Calculated properties

DFT-r2SCAN gives orthorhombic Ca6Cu2Al [Immm] an Im ε_inter at ħω = 0.5 eV of 101, an Im ε_inter at ħω = 0.75 eV of 50, an Im ε_inter at ħω = 1 eV of 30, an Im ε_inter at ħω = 1.25 eV of 20, an Im ε_inter at ħω = 1.5 eV of 16 and an Im ε_inter at ħω = 2 eV of 9.6.
r2SCAN+rVV10 predicts that Ba11Nb6S28 [P1] has an electron effective mass along a direction 4° from [100] of 0.60 mₑ, an electron effective mass at 3° from the b axis of 0.83 mₑ and an effective mass of electrons at an angle of 2° to the normal of the ab plane of 2.2 mₑ.
r2SCAN+rVV10 predicts that monoclinic AgSn2SbSe4 [P2/m] has an elastic constant C11 of 96.4 GPa, an elastic constant C12 of 44.1 GPa, an elastic constant C13 of 49.4 GPa, an elastic constant C22 of 91.6 GPa, an elastic constant C23 of 53.7 GPa and an elastic constant C33 of 79.5 GPa.
DFT-r2SCAN gives monoclinic Rb2La2PuO6 [C2/m] an average volume per atom of 20.9 Å3/atom.
DFT-r2SCAN predicts that Fe3Co3Ga2 [Pmmm] has a main component V_zz of the EFG tensor at Ga of 2.85 ×10²¹ V/m², an EFG asymmetry (Ga) of 0.10, an absolute value of the nuclear quadrupole coupling constant of gallium of 11.8 MHz and a highest pure quadrupole resonance frequency of gallium of 5.89 MHz.
DFT-r2SCAN predicts that rhombohedral Na3MnV3S8 [R-3m] has a m_e* (∥ ab) of 1.8 mₑ and an electron effective mass m_e* along the c direction of 8.6 mₑ.
DFT-r2SCAN gives tetragonal CrFe2Rh9 [P4/mmm] a maximum ρλ over the transport axes of 9.79 ×10⁻¹⁶ Ω m² and a spin polarisation of the current of 12 %.
DFT-r2SCAN gives orthorhombic CaLaNiRh [Amm2] an average Bader volume per Ca atom of 14.7 Å^3, an average Bader volume per La atom of 24.3 Å^3, an average Bader volume per Ni atom of 24.0 Å^3 and an average Bader volume per Rh atom of 27.7 Å^3.
DFT-r2SCAN predicts that tetragonal HfTi3Pd12 [P4/mmm] has a L* of 84, an a* (CIELAB colour) of -1, a b* (CIELAB color) of 6 and a C*_ab of 6.
DFT-r2SCAN predicts that tetragonal MgPd2Cu [I4/mmm] has an Im ε_inter at ħω = 3 eV of 9.6 and an Im ε_inter at ħω = 5 eV of 5.6.
r2SCAN+rVV10 gives monoclinic C10H11N3O3 [Cc] an elastic constant C44 of 8.2 GPa, an elastic constant C55 of 3.0 GPa, an elastic constant C66 of 10.8 GPa, an elastic constant C15 of -0.8 GPa, an elastic constant C25 of -0.3 GPa and an elastic constant C35 of 0.9 GPa.
DFT-r2SCAN predicts that HfRuRhGa [F-43m] has a plasma energy of 1.81 eV, an RMS Fermi velocity of 4.81 ×10⁵ m/s and a ρλ of 78.5 ×10⁻¹⁶ Ω m².
DFT-r2SCAN predicts that MgRh2 [Cm] has a plasma energy of 4.44 eV, an RMS Fermi velocity of 3.66 ×10⁵ m/s, a ρλ of 10.5 ×10⁻¹⁶ Ω m², a min. plasma freq. of 2.92 eV, a plasma frequency along the direction where it is highest of 5.97 eV and a resistivity–mean free path product along the best axis of 6.56 ×10⁻¹⁶ Ω m².
r2SCAN+rVV10 shifted to the HSE06 gap gives triclinic C12H7ClFN3 [P-1] a n_∞ of 1.93, an electronic dielectric constant of 3.74, a refractive index at 589 nm of 2.05, a double refraction at long wavelengths of 0.779, a birefringence at a wavelength of 589 nm of 0.987 and a lowest photon energy with direct absorption coefficient α_dir ≥ 1 μm⁻¹ of 3.35 eV.
DFT-r2SCAN gives orthorhombic Y6Ni2Bi [Immm] a nearest-neighbour spacing d(Ni–Ni) of 2.55 Å, a d_NN(Y–Ni) of 2.71 Å and a d_NN(Y–Bi) of 3.10 Å.
DFT-r2SCAN gives rhombohedral LaOF [R-3m] an elastic constant C11 of 192 GPa, an elastic constant C12 of 86.3 GPa, an elastic constant C13 of 83.5 GPa, an elastic constant C33 of 181 GPa, an elastic constant C44 of 56.8 GPa and an elastic constant C14 of 8.0 GPa.
r2SCAN+rVV10 gives orthorhombic AuAlSe2 [Ibam] a linear pressure coefficient of E_g of -137 meV/GPa, a calculated hydrostatic deformation potential of the gap (dE_g/dlnV) of 3.35 eV, a calculated a_V (lowest direct gap) of 3.48 eV and a bulk modulus of 24.4 GPa.
r2SCAN+rVV10 predicts that MoTeSe [P-6m2] has an electron density-of-states effective mass of 2.0 mₑ, a conduction band effective density of states N_c at 300 K of 7e+19 cm^-3, a splitting between the lowest and second-lowest conduction bands of 0.87 eV, an effective mass of a hole (m*_h) of 1.4 mₑ, a density-of-states mass m_d* for holes of 2.4 mₑ and an effective density of states in the valence band at 300 K of 9.3e+19 cm^-3.
DFT-r2SCAN gives monoclinic Ca2YScS4 [P2/m] an optical absorption per unit volume of a small spherical particle in water between 400 and 700 nm of 18 μm²/μm³ and an optical absorption per unit volume of a small spherical particle in water between 700 and 1350 nm of 29 μm²/μm³.
r2SCAN+rVV10 gives monoclinic La3SbPN [P21/m] a La 5d electron count per atom (filled states) of 1.8, a mean energy of the filled lanthanum 5d states measured from the Fermi level of -2.42 eV, a La 4f electron count per atom (filled states) of 0.2, a mean energy of the filled lanthanum 4f states measured from the Fermi level of -1.63 eV, a Sb 5s electron count per atom (filled states) of 1.6 and a mean energy of the filled antimony 5s states measured from the Fermi level of -8.32 eV.
r2SCAN+U gives KIn2PuI6 [R3] an avg. Bader charge (K) of 0.84 e, an avg. Bader charge (In) of 0.67 e, an avg. Bader charge (Pu) of 1.80 e and an avg. Bader charge (I) of -0.66 e.
DFT-r2SCAN gives cubic Cs4AcPa3O12 [Im-3m] a plasma energy of 1.72 eV, an RMS Fermi velocity of 2.25 ×10⁵ m/s, a ρλ of 41.0 ×10⁻¹⁶ Ω m² and a spin polarisation of the current of -36 %.
r2SCAN+rVV10 predicts that orthorhombic SrBi2Se4 [Cmcm] has an effective mass of electrons of 0.21 mₑ.
DFT-r2SCAN gives monoclinic K2Sr2NpO6 [C2/m] a saturation magnetization of 0.056 T.